PBEsol predicts that Mg2Zn8Se2TeS7 (Pm) has a V/N of 21.3 Å3/atom. r2SCAN gives In₈Sn (No. 139) a lattice parameter along the a axis of 9.693 Å, a c lattice constant of 5.079 Å, a ρ of 7.219 g cm⁻³, an average nearest-neighbor distance of 3.225 Å and a min. internuclear distance of 3.217 Å. LDA gives La₃Zn₂(110) (No. 139) (7.9 Å slab) an E_vac − EF of 3.20 eV. vdW-DF-C09 gives FePtCu₂(100) (No. 119) (7.4 Å slab) a DOS within ~0.2 eV of EF of 0.805 states/eV per atom, a DOS spin polarization near EF of -66.62 % and a largest local spin magnetic moment μ_spin of 3.204 μ_B. PBEsol gives SnGe2 (Imma) a DOS within ~0.2 eV of EF of 0.096 states/eV per atom. PBEsol gives the (001) surface of NiCu (I41/amd) (15.7 Å film) a DOS within ~0.2 eV of EF of 1.339 states/eV per atom, a DOS spin polarization near EF of -50.68 % and a largest local spin magnetic moment μ_spin of 0.424 μ_B. PBEsol gives a Ge-for-C substitution (GeC) (site 1 of 6) in Nb₂WSi₃C₆ (No. 156) (on 1 of 24 sublattice sites) a DOS within ~0.4 eV of EF of 0.286 states/eV per atom. r2SCAN predicts that LaScIn (P4/nmm) has a DOS within ~0.4 eV of EF of 1.151 states/eV per atom.